Computed values

* bixbyite In$_{2}$O$_{3}$ (space group Ia-3), point defect $\mathrm{Fe_{In}}$, S6-symmetric In site, charge +2, 3 unpaired electrons: r²SCAN distance of the iron atom from its nominal lattice position 0.00 Å
* 3C-SiC (space group F-43m), point defect $\mathrm{Fe_{C}}$, charge-neutral defect, Fe relaxed from the lattice site to an interstitial-like position next to a vacancy: r²SCAN distance of the iron atom from its nominal lattice position 1.16 Å
* ZnO, point defect $\mathrm{Fe_{Zn}}$, charge state +1, 5 unpaired electrons: r²SCAN distance of the iron atom from its nominal lattice position 0.00 Å
* ZnInGaO4 (space group R3m), Fe on In's site, ordered model, neutral, 5 unpaired electrons: r²SCAN distance of the iron atom from its nominal lattice position 0.03 Å